At the PBEsol+SOC level, SrPt3B in P4mm shows a DOS near E_F (about ±0.4 eV) of 0.379 states/eV per atom.
At the r²SCAN level, FeRuTa6 in Amm2 (1/1 superlattice) shows a DOS near E_F (about ±0.4 eV) of 0.631 states/eV per atom.
According to HSE, AsS2SbSc4 in R-3m (1/1 superlattice) has a heat of formation of -1.68 eV atom⁻¹.
According to DFT-LDA, Cu3FeS4 in P-43m has a net spin moment of 0.38 μB per atom.